Crystal; Space group; Functional; Result
TmAgTe2; P-3m1, #164; r2SCAN+rVV10; "me* (∥ ab) 0.38 m0; electron effective mass along the c axis 1.9 m0"
LiRuF6; R-3, #148; r²SCAN; "me* (∥ ab) 22 m0; electron effective mass along the c axis 14 m0"
K3Sb(NO3)3F3; Cmc21, #36; r²SCAN; "electron effective mass me* along the a direction 3.8 m0; electron effective mass along the c axis 13 m0"
AgCoRuF6; P-31c; r2SCAN+U; me* (∥ ab) 12 m0
K3Y3SnS8; R-3m; r2SCAN+rVV10; "me* (∥ ab) 0.28 m0; electron effective mass along the c axis 1.4 m0"
CuIrSiS4; Imma; r²SCAN; "electron effective mass along the c axis 0.42 m0; electron effective mass me* along the a direction 0.46 m0; electron effective mass along [010] 0.66 m0"
CsPd2Te3; P-3m1; r2SCAN+rVV10; "me* (∥ ab) 0.30 m0; electron effective mass along the c axis 6.8 m0"
Li2HgPdF8; Cmmm, #65; r²SCAN; electron effective mass along the c axis 5.5 m0